First-principles data

TiSi2 (space group Fddd), self-supporting film (orientation (010), thickness 1.24 nm), 18-atomic-layer slab, a shortest and c longest, Si termination on both sides, each cut 0.72 Å above the next Ti plane, ordered N overlayer adsorbed on the top side at a coverage of 4.9 atoms nm⁻², T = 300 K, I ∥ [100] | RPBE on rescaled r2SCAN geometries (remark: not checked against measurements; partly reconstructed from the ideal cut) | ballistic conductance per unit width G/W 6.87 G₀/nm | ballistic conductance per unit area 0.427 ×10¹⁵ S/m² | Sharvin conductance per unit area relative to the bulk value 0.645 | σ/σ_bulk in the constant relaxation time approximation with τ = τ_bulk 0.442 | ballistic conductance normalised by that of the bare film for the same transport direction 0.745
H loss from SiH4* to give SiH3* and H* on the Si-terminated (110) facet of Mo3Si already carrying 17.7 F adatoms per nm², surface cell area 1.35 nm² | harmonic transition-state theory on rev-vdW-DF2 (remark: this method missed its lab check on clean surfaces' barriers; the surface itself rearranges; the layer rearranges into a higher form than its reference, and a lower one may exist; the barrier may be too high, as the path starts above the reactants' lowest state) | log10 of the reverse rate coefficient in s⁻¹ per surface site at 300 °C, for unit coverages of the reacting species 7.8
wurtzite AlN (space group P6_3mc), vacancy–Zr complex (Va_N–Zr_Al), charge -1, spin 1/2, about Cs symmetry, nucleus: Zr with 4 N at 2.12 to 2.86 Å, part of the defect and with the most spin | DD-PBE0 on HSE06 geometries (remark: hardly checked against measurements for such a metal; much of the isotropic part may be the PAW potential's error; the isotropic part is numerically unsure by about 3 MHz; the orbital term is left out, and may be large; the isotropic part lacks core polarization) | isotropic component of the ⁹¹Zr hyperfine tensor -7.16 MHz
first transition state in Ga2O3 etching by aqueous HF with H3O⁺, modeled as Ga-O bond breaking in the Ga(OH)F(H2O)-OGa(OH)2(H2O) cluster, 3 further explicit waters, etchant at 1 mol/L, its parts already together, a path on which the metal first binds the new group; at this point: Ga-F forms | ωB97M-V/SMD//B3LYP-D4 | Wiberg index for the partially formed Ga-F bond 0.06